DFT results

r²SCAN gives the (110) surface of Sr2MgBi2 [Cmc21] (4.7 Å film) a surface energy γ of 0.60 J/m2.

PBEsol+D3(BJ) predicts that the (001) surface of AuBiAs [P213] (6.6 Å film) (remark: doubtful: it includes the strain energy of another functional's geometry) has a surface energy γ of 1.09 J/m2.

r²SCAN predicts that a (11-20)-oriented Ag1 Co1 surface [P3m1] (5.4 Å thick layer) has a surface energy γ of 1.30 J/m2.

HSE predicts that a (110)-oriented Cu1 O6 Y3 surface [P-1] (5.8 Å thick layer) has a surface energy γ of 0.88 J/m2.

r²SCAN gives a (010)-oriented B1 Hf3 Se3 surface [P21/m] (3.6 Å thick layer) a surface energy γ of 1.26 J/m2.

GGA-PBEsol predicts that a (010)-oriented Al1 Ge1 Pt4 Sc2 surface [Amm2] (8.8 Å thick layer) has a surface energy γ of 1.84 J/m2.

r²SCAN predicts that the (100) surface of Al2BP3 [Imm2] (9.0 Å film) has a surface energy γ of 0.95 J/m2.

AM05 predicts that a (100)-oriented Ba1 Ge2 Ru2 surface [Fddd] (11.0 Å thick layer) (remark: doubtful: it includes the strain energy of another functional's geometry) has a surface energy γ of 1.44 J/m2.